Task: estimate the DFT-r2SCAN result for Cu4ZrS4 (I-42m) (-0.8% isotropic strain within the (110) plane).
Answer: calculated min. direct gap 1.991 eV